isolated Ru adatom on Co(0001) with 25% Sn in the top layer | RPBE (remark: the added element's arrangement is assumed) | closest Co separation at the energetically most favourable adsorption site: 2.41 Å | height above the topmost atom of the clean surface at the most stable adsorption site: 0.98 Å | Bader charge in the ground-state adsorption site: -0.24 e | adatom spin moment magnitude (Hirshfeld) at the preferred adsorption site: 1.73 μ_B